Calculated properties

1. YNiRhIn (F-43m): r2SCAN meta-GGA per-atom electron population of the occupied Y(4d) states 2.2, barycentre of the filled part of the Y 4d band referenced to the Fermi energy -2.69 eV, per-atom electron population of the occupied Ni(3d) states 8.9, barycentre of the filled part of the Ni 3d band referenced to the Fermi energy -1.85 eV, per-atom electron population of the occupied Rh(4d) states 8.4, barycentre of the filled part of the Rh 4d band referenced to the Fermi energy -2.39 eV
2. Y2NiRhO6 (C2/m): r2SCAN+U DOS effective mass m<sub>d</sub>* of the conduction band 5.9 m_0, effective conduction band density of states (300 K) 3.6e+20 cm^-3, E(next same-spin CB) − E(lowest CB) 2.02 eV, hole effective mass 4.7 m_0, density-of-states mass m<sub>d</sub>* for holes 4.3 m_0, effective density of states in the valence band at room temperature 2.2e+20 cm^-3
3. BiCu<sub>2</sub>Cl<sub>6</sub> (C2): r2SCAN+U+rVV10 per-atom electron population of the occupied Bi(6s) states 2.0, VBM-referenced center of mass of the occupied Bi 6s partial DOS -9.56 eV, per-atom electron population of the occupied Bi(6p) states 1.8, per-atom electron population of the occupied Cu(3d) states 9.6, VBM-referenced center of mass of the occupied Cu 3d partial DOS -2.50 eV, per-atom electron population of the occupied Cl(3p) states 5.5
4. CaMnO<sub>2</sub>Cl (C2/m): r2SCAN+U shifted to the HSE06 gap RI (long-wavelength limit) 1.89, high-frequency dielectric constant ε<sub>∞</sub> 3.58, refractive index at 589 nm 1.95, long-wavelength birefringence 0.181, refractive-index anisotropy at 589 nm 0.231, Abbe no. 16